First-principles data

zinc-blende GeSi, Ge-site Fe, RTA, T = 300 K, defect concentration 1×10²⁰ cm⁻³, charge state 0, ordered model / HSE06 (partly with r2SCAN force constants) + T-matrix and Boltzmann transport (remark: the same calculation in r2SCAN missed its lab check; from a small supercell, whose images affect the defect strongly; the real, disordered material conducts heat much less well) / vibrational frequency below which modes carry 50% of the phonon heat flux: 1.9 THz / phonon mean free path at 50% cumulative thermal conductivity: 770 nm
SiH(NMe2)3 adsorbed on bare TiN(100), non-dissociative adsorption, θ = 0.86 nm⁻² / rev-vdW-DF2 / shortest adsorbate–surface H–Ti distance: 1.87 Å
tetragonal O<sub>2</sub>Ru (space group P4<sub>2</sub>/mnm, No. 136), H at a vacancy trap on the Ru sublattice, Ru vacancy creation plus H insertion beside 1 O, chemical potentials set by H<sub>2</sub> gas and pure ruthenium / r2SCAN (remark: not checked against measurements; run without spin, though r2SCAN would give the crystal moments) / solution energy without ZPE correction: 2.22 eV
Si(100)(2×1)-F, one F atop each dimer atom, etch step F2(g) → F (on a further Si) + F (on its neighbour Si and a further Si), with the surface's Si-Si parted (the first reaction of F2 near the Ge-Si back bond of (*Si)2GeF2; once the site has reacted with 1 F2; Ge in place of the reacting Si atom), cell area 1.18 nm² / RPBE//r2SCAN+rVV10 (remark: not checked against measurements) / ΔE<sub>ads</sub> before reaction (negative if bound): 0.22 eV / energy of the product relative to the separated reactants: -4.57 eV